Computed values

According to r2SCAN meta-GGA, the neutral point defect V_Cr in tetragonal Cr5Rh intermetallic (P4/mmm) has a net moment change per monovacancy (ΔM_vac) of -4.8 μB. According to r2SCAN+U, the neutral point defect V_O in monoclinic Ni5Zn4Te3O18 (C2/c) has a net moment change per monovacancy (ΔM_vac) of 0.00 μB. At the r2SCAN meta-GGA level, a neutral O vacancy in Ni3(O2)4 (R-3) shows a net moment change per monovacancy (ΔM_vac) of 0.22 μB. According to r2SCAN+rVV10, the neutral point defect V_Au in rhombohedral K3Au3Sb2 (potassium gold antimonide) (R-3m) has a net moment change per monovacancy (ΔM_vac) of 1 μB. According to r2SCAN meta-GGA, the neutral point defect V_N in orthorhombic AcHf4N6 (actinium hafnium nitride) (Cmcm) has a net moment change per monovacancy (ΔM_vac) of 0.00 μB. At the r2SCAN meta-GGA level, a neutral Te vacancy in Cd2GeTe4 (I-4) shows a net moment change per monovacancy (ΔM_vac) of 0.00 μB. According to r2SCAN meta-GGA, the neutral point defect V_O in hexagonal K2HfO3 (potassium hafnium oxide) (P63/mcm) has a net moment change per monovacancy (ΔM_vac) of 0.00 μB. At the r2SCAN meta-GGA level, a neutral O vacancy in BiBO3 (P21/c) shows a net moment change per monovacancy (ΔM_vac) of 0.00 μB. According to r2SCAN+rVV10, the neutral point defect V_Se in orthorhombic Ta2Pt3Se8 (tantalum platinum selenide) (Pbam) has a net moment change per monovacancy (ΔM_vac) of 0.00 μB. According to r2SCAN+rVV10, the neutral point defect V_O in hexagonal Tl3BO3 (thallium(I) orthoborate) (P63/m) has a net moment change per monovacancy (ΔM_vac) of 0.00 μB. At the r2SCAN meta-GGA level, the neutral point defect V_Cu in hexagonal CaCuP (calcium copper phosphide) (P63/mmc) shows a net moment change per monovacancy (ΔM_vac) of 0.00 μB. At the DFT (PBEsol) level, a neutral In vacancy in DyAg2In (Fm-3m) (remark: 4f moments left out) shows a net moment change per monovacancy (ΔM_vac) of 0.00 μB. At the r2SCAN+rVV10 level, the neutral point defect V_Te in α-gallium germanium telluride shows a net moment change per monovacancy (ΔM_vac) of 0.00 μB. According to r2SCAN meta-GGA, the neutral point defect V_C in monoclinic UHfNb2C4 (uranium hafnium niobium carbide) (P2/m) has a net moment change per monovacancy (ΔM_vac) of 2.05 μB. According to r2SCAN meta-GGA, the neutral point defect V_In in rhombohedral Hf2Rh3In2 intermetallic (R3m) has a net moment change per monovacancy (ΔM_vac) of 0.00 μB. At the r2SCAN meta-GGA level, the neutral point defect V_S in monoclinic In2SeS2 (Cc) shows a net moment change per monovacancy (ΔM_vac) of 0.00 μB. According to r2SCAN meta-GGA, the neutral point defect V_Pb in monoclinic ordered Ba1.5Ca0.5PbO4 (Pm) has a net moment change per monovacancy (ΔM_vac) of 0.00 μB. According to r2SCAN meta-GGA, a neutral Ta vacancy in beta-TaON (P21/c) has a net moment change per monovacancy (ΔM_vac) of 1 μB. At the r2SCAN meta-GGA level, the neutral point defect V_Ce in tetragonal Ce3GeO8 (I-42m) shows a net moment change per monovacancy (ΔM_vac) of 2 μB. According to r2SCAN+rVV10, a neutral Se vacancy in Mg3Hg2Se5 (I-4m2) has a net moment change per monovacancy (ΔM_vac) of 0.00 μB. According to r2SCAN+rVV10, the neutral point defect V_Se in cubic RhAsSe (P213) has a net moment change per monovacancy (ΔM_vac) of 0.00 μB. At the DFT (PBEsol) level, a neutral Hf vacancy in HfNi2Rh (P4/mmm) shows a net moment change per monovacancy (ΔM_vac) of 3.12 μB. At the r2SCAN meta-GGA level, the neutral point defect V_O in 2H-CuYO2 (P63/mmc) shows a net moment change per monovacancy (ΔM_vac) of 0.00 μB. According to r2SCAN+U, the neutral point defect V_O in rhombohedral MnTiO3 (manganese(II) titanate) (R3c) has a net moment change per monovacancy (ΔM_vac) of 0.00 μB. According to r2SCAN meta-GGA, the neutral point defect V_O in monoclinic AgBi5Nb4O18 (silver bismuth niobium oxide) (Cm) has a net moment change per monovacancy (ΔM_vac) of 0.00 μB. At the r2SCAN meta-GGA level, the neutral point defect V_Zn in tetragonal MgAuZn2 intermetallic (I4/mmm) shows a net moment change per monovacancy (ΔM_vac) of 0.00 μB. At the r2SCAN meta-GGA level, the neutral point defect V_Mg in cubic LiMgIrGa intermetallic (F-43m) shows a net moment change per monovacancy (ΔM_vac) of 0.00 μB. According to DFT (PBEsol), the neutral point defect V_O in cubic Sr4Ir6O19 (strontium iridium oxide) (I23) has a net moment change per monovacancy (ΔM_vac) of 0.00 μB. At the r2SCAN meta-GGA level, a neutral Si vacancy in TiVSiC (P-3m1) shows a net moment change per monovacancy (ΔM_vac) of 0.95 μB. At the r2SCAN+rVV10 level, a neutral Te vacancy in Cd4ZnTe5 (R3m) shows a net moment change per monovacancy (ΔM_vac) of 0.00 μB. According to r2SCAN+rVV10, the neutral point defect V_Te in tetragonal AgGaTe2 (silver gallium telluride) (I-42d) has a net moment change per monovacancy (ΔM_vac) of 0.00 μB. According to r2SCAN meta-GGA, a neutral O vacancy in β-LaSc3(BO3)4 (R32) has a net moment change per monovacancy (ΔM_vac) of 0.00 μB.